| formula | symmetry | functional | result |
|---|---|---|---|
| ClInO | No. 59 | r²SCAN+rVV10 | mean on site force constant (In) 239 N/m; mean on site force constant (O) 195 N/m; mean on site force constant (Cl) 82 N/m |
| CrGa2MoO6 | No. 15 | r²SCAN+U | mean on site force constant (Ga) 365 N/m; mean on site force constant (Cr) 343 N/m; mean on site force constant (Mo) 372 N/m; mean on site force constant (O) 253 N/m |
| Ba2F2O9Ti4 | No. 12 | r2SCAN meta-GGA | mean on site force constant (Ba) 114 N/m; mean on site force constant (Ti) 352 N/m; mean on site force constant (O) 201 N/m; mean on site force constant (F) 85 N/m |
| As4CdIn2Si | No. 121 | r²SCAN+rVV10 | mean on site force constant (Cd) 88 N/m; mean on site force constant (In) 134 N/m; mean on site force constant (Si) 201 N/m; mean on site force constant (As) 162 N/m |
| Se3Sn2 | No. 9 | r²SCAN+rVV10 | mean on site force constant (Sn) 130 N/m; mean on site force constant (Se) 93 N/m |
| rhombohedral Cl3CsGe | No. 160 | r²SCAN+rVV10 | mean on site force constant (Cs) 15 N/m; mean on site force constant (Ge) 114 N/m; mean on site force constant (Cl) 47 N/m |
| hexagonal In2S4Zn | No. 164 | r²SCAN+rVV10 | mean on site force constant (Zn) 110 N/m; mean on site force constant (In) 146 N/m; mean on site force constant (S) 127 N/m |
| chalcopyrite MgN2Si | - | r2SCAN meta-GGA | mean on site force constant (Mg) 181 N/m; mean on site force constant (Si) 553 N/m; mean on site force constant (N) 368 N/m |